The (001) face of SrCaAg intermetallic in No. 12 (14.5 Å thick layer) was studied in HSE06, where its electronic DOS in a window of about ±0.2 eV centered on the Fermi energy equals 0.696 states/eV per atom.

Within HSE06, the (101̄0) face of barium iridium oxide (BaIrO₃) in No. 186 (9.9 Å thick layer) is found to have an electronic DOS in a window of about ±0.2 eV centered on the Fermi energy of 0.304 states/eV per atom.

The (010) surface of Ba3Ga2Ge2 in Immm (5.0 Å film) was studied in PBEsol, where its electronic DOS in a window of about ±0.2 eV centered on the Fermi energy equals 0.990 states/eV per atom.

Within PBEsol, Zr₆GeBi₂(101̄0) in No. 189 (19.8 Å thick layer) is found to have an electronic DOS in a window of about ±0.2 eV centered on the Fermi energy of 0.694 states/eV per atom.